Zr5MnBi3 [P-62m] | r²SCAN | average Bader charge of Zr 1.01 e | average Bader charge of Mn -0.86 e | average Bader charge of Bi -1.39 e
Cs$_{2}$CdPdCl$_{6}$ [I4/mmm] | r2SCAN+rVV10 | avg. Bader vol. (Cs) 36.6 Å³ | avg. Bader vol. (Cd) 16.0 Å³ | avg. Bader vol. (Pd) 16.7 Å³ | avg. Bader vol. (Cl) 29.1 Å³
Sr2Sn3Ge [Pmm2] | r²SCAN (remark: metallic, and in good metals electrons carry most of the heat) | bulk-to-shear modulus ratio 2.50 | compressional wave velocity 3.26 km s⁻¹ | transverse sound velocity 1.67 km s⁻¹ | average acoustic velocity 1.87 km s⁻¹ | Debye temperature (Θ$_{D}$) 176 K | minimum lattice thermal conductivity 0.37 W/(m K)
Co$_{3}$Mn$_{3}$Sb$_{2}$O$_{16}$ [P1] | r2SCAN+U | formation energy -1.5 eV/atom
La2Rh4Sn3 [Cmce] | r²SCAN | d$_{NN}$(Rh–Sn) 2.67 Å | d$_{NN}$(La–Rh) 2.85 Å
Zr3NbRh2 [P4/mmm] | r²SCAN | resistivity–mean free path product along the worst axis 28.3 ×10⁻¹⁶ Ω m²
ordered RhGe$_{0.5}$Si$_{0.5}$ [P2$_{1}$/m] | r²SCAN | imaginary part of the interband dielectric function at 3 eV 17 | imaginary part of the interband dielectric function at 5 eV 12
LiBiB$_{2}$O$_{5}$ [C2/c] | r²SCAN | number of 6s electrons per bismuth atom in filled states 1.8 | DOS-weighted average of E − E$_{VBM}$ over occupied Bi 6s states -7.95 eV | number of 6p electrons per bismuth atom in filled states 1.3 | DOS-weighted average of E − E$_{VBM}$ over occupied Bi 6p states -3.54 eV | number of 2p electrons per boron atom in filled states 1.1 | DOS-weighted average of E − E$_{VBM}$ over occupied B 2p states -4.80 eV
K$_{3}$PmSm$_{2}$Se$_{6}$ [C2/m] | r2SCAN+rVV10 | electron effective mass 0.52 m_0
TiMoGa [I4/mmm] | r²SCAN | formation energy -0.3 eV/atom
ordered Sn$_{0.5}$Ge$_{0.5}$S [Pmc2$_{1}$] | r2SCAN+rVV10 | in-plane electron mass 0.45 m_0 | electron density-of-states effective mass 0.68 m_0 | 300 K effective density of conduction-band states N$_{C}$ 1.4e+19 cm^-3 | E$_{CB2}$ − E$_{CB1}$ 0.30 eV | hole eff. mass 0.54 m_0 | in-plane hole mass 0.43 m_0
Rb$_{3}$Pu$_{2}$ZrSe$_{6}$ [C2/m] | r2SCAN+rVV10 | resistivity–mean free path product along the worst axis 535 ×10⁻¹⁶ Ω m² | transport spin polarisation 100 %
Na$_{2}$TcI$_{8}$ [C2/m] | r2SCAN+rVV10 | in-plane electron mass 11 m_0 | electron density-of-states effective mass 8.6 m_0 | 300 K effective density of conduction-band states N$_{C}$ 6.3e+20 cm^-3 | energy separation to the next conduction band of the same spin 0.11 eV | hole eff. mass 0.93 m_0 | in-plane hole mass 1.4 m_0
Fr$_{2}$RbCrF$_{6}$ [Fm$\bar{3}$m] | r2SCAN+U | energy above the ground-state hull 0.0 meV/atom | theoretical density 5.83 g/cm³ | ΔE$_{f}$ with SOC -3.100 eV/atom
C$_{4}$H$_{12}$Cl$_{4}$S$_{2}$Sn [P2$_{1}$/c] | HSE06 | calculated bandgap 3.8 eV
ScNi2In [Pmma] | r²SCAN | formation energy -0.4 eV/atom